{"formula": "gas-phase electron-impact dissociative ionization e + Sb(NH2)2 → Sb(NH2)⁺ + NH2 + 2e", "xc": "PBE0-D3(BJ)//ωB97X-D3(BJ)", "remark": "not checked against measurements", "0 K thermochemical threshold energy [eV]": 9.92}
{"formula": "clean (111) surface of iridium", "case": "S atom (bonded to 3 Ir of the surface) of reacted H2S (split into S (on Ir) and 2 × H (on Ir)), areal coverage of 0.98 per square nanometer", "xc": "r2SCAN ΔSCF on r2SCAN+rVV10 geometries", "remark": "not checked against measurements; other products may be lower", "S 2p3/2 BE shift from S with 2 bonded H neighbors in H2S vapor (WF of the adsorbate-free surface added) [eV]": -2.55, "sulfur 2p3/2 chemical shift (initial-state part, relative to sulfur bonded to 2 H in H2S vapour, after adding the work function of the surface without adsorbates) [eV]": 2.14, "S 2p3/2 binding-energy shift due to final-state effects, relative to sulfur bonded to 2 hydrogen atoms in gaseous H2S, after adding the work function of the surface without adsorbates [eV]": -4.69}